HSE06 gives AsSbSc₂Se₆ (Pm) (remark: doubtful: it includes the strain energy of another functional's geometry) a ΔE_mix vs. P21/m ScAsSe₃ and P21/m ScSbSe₃ of 5.998 meV/atom.